breaking of the Ge-O bond in a cluster model of SiGe oxide, GeF3-OSiH3, on reaction with HF in the aqueous phase, 3 added explicit waters, c(etchant) = 1 mol/L, along the associative path by r2SCAN-D4/SMD//B3LYP-D4 (remark: this method missed its lab check; no saddle was found, so a constrained structure stands in for it; in ωB97M-V/SMD it lies below a neighboring minimum, so is no barrier from that side) -> ΔG‡(TS1) vs. separated reactants (Ge–O formation, 25 °C) 29.2 kJ/mol
gas-phase reaction V(SiMe3)4 → V(SiMe3)3 + SiMe3 by a collision-limit estimate on r2SCAN-D4//PBE0-D3(BJ) (remark: not checked against measurements) -> log10 k∞ (s⁻¹), upper bound, 200 °C 0.5, log10 k∞ (s⁻¹), upper bound, 300 °C 3.7, log10 k∞ (s⁻¹), upper bound, 400 °C 6.0
fluorine atom replacing selenium in a free-standing InSe monolayer by dielectric-dependent range-separated hybrid r2SCAN -> favoured charge state q for EF in the middle of the gap 1 e, highest stable charge state 1 e, most negative thermodynamically stable charge -1 e
Σ39 (752)[-111] symmetric tilt grain boundary in bcc Mo by r2SCAN -> largest interstitial void radius, measured to the nearest nucleus 2.12 Å
amorphous 4:1:1 indium-gallium-zinc oxide, O atom (bonded to 3 In and 1 Ga; 3.37 Å from the defect) at an O vacancy (charge +2; the missing O was bonded to 3 In and 1 Zn; nearest metals In at 2.4 Å, In at 2.4 Å, In at 2.5 Å, Zn at 2.5 Å and Zn at 3.2 Å) by LAK on r2SCAN geometries (remark: such values missed their lab check; a learned potential made the glass) -> ¹⁷O quadrupole coupling constant (C_Q) 2.28 MHz
amorphous HfO2 sandwiched between TiN(001) electrodes with 5.2 additional O atoms/nm², N atom (bonded to 5 Ti at 2.05 to 2.18 Å; 3.4 Å from the defect's centre; in the electrode's outer plane) at Mg on Hf's site (3.1 Å into the amorphous HfO2 from the electrode's outer plane) in a stack by r2SCAN ΔSCF (remark: atoms' shifts narrowly missed their lab check; one small model of the interface; the stack has a lower, rebuilt form) -> N 1s binding energy relative to the Fermi level, calibrated to one measured line 396.31 eV, shift in the nitrogen 1s binding energy from its average in the interior of the electrode in the structure without the defect -0.98 eV
hydroxylated monoclinic HfO2(-111) with 2.3 terminal and 2.3 bridging OH/nm², reaction O-H* + O-HfI3* → (O)2HfI2* + HI (later ligand exchange; following O-H* + HfI4 → O-HfI3* + HI; the grafted Hf is bonded to two O and one OH of the surface), lateral cell area of 1.31 nm² by r2SCAN+rVV10 -> transition-state Bader charge of the reacting O atom -1.24 e, transition-state Bader charge of the reacting H atom 0.10 e, transition-state Bader charge of the reacting I atom -0.07 e
gaseous CoOCl, name: chlorooxocobalt by B2GP-PLYP-D3(BJ)//ωB97X-D3(BJ) (remark: not checked against measurements; the double hybrid and the other functionals disagree) -> vertical IE 12.07 eV
amorphous 3:1:1 indium-gallium-zinc oxide, Ga atom (neighbours O at 1.93, 1.94, 1.98 and 1.98 Å; H at 1.74 Å; nearest metal In at 3.12 Å; 1.58 Å from the defect) at an O vacancy holding one H (charge +1; as H on metal; the missing O was bonded to 2 In and 1 Ga; nearest metals Ga at 1.6 Å, In at 2.2 Å, In at 2.6 Å, In at 3.2 Å and In at 3.6 Å) by LAK ΔSCF on r2SCAN geometries (remark: not checked against measurements; a learned potential made the glass; without the cell's charged background, about 0.2 eV higher per unit of positive charge) -> Ga 2p BE shift vs. mean Ga BE of the defect-free film 0.46 eV
chlorine-covered silicon (001) 2×1 surface, reaction SiH4(g) + Cl* → SiH3* + HCl(g) (exchange with a surface group; the two bonds swap partners) at a surface Ge atom next to Si, lateral cell area of 2.36 nm² by rev-vdW-DF2//r2SCAN+rVV10 (remark: not checked against measurements; other bonds change too) -> overall reaction energy, from separated reactants to separated products 0.21 eV, reaction energy to the adsorbed product state, referenced to the separated reactants, before desorption 0.36 eV
P substituting for Si at the Σ11 (113)[1-10] symmetric tilt grain boundary in fluorite CoSi2, one solute atom per 0.94 nm² by r2SCAN (remark: not checked against measurements; the host has moments that may be an artifact; the fracture surfaces are metastable) -> Rice-Wang ΔW_sep per solute, no solute migration to a better surface site after cleavage (< 0 embrittling) -0.35 eV, change in work of separation per unit area (solute left in its as-cleaved position) -0.06 J m⁻², solute segregation energy to the free surface of CoSi2, substitutional bulk reference, no migration to another surface site after cleavage (negative favours segregation) -0.60 eV
glassy SiO2 of low density, one CO molecule, most stable site in a single supercell, center 3.31 Å from the nearest unperturbed host atom, shortest guest–host distance d(C–O) = 3.21 Å, static by r2SCAN+rVV10 (remark: the glass is a bond-switching model) -> overall charge on the molecule by Bader partitioning 0.01 e, separation of the bonded atoms in the molecule 1.136 Å, maximum host-atom displacement 0.03 Å, glass strain energy 0.00 eV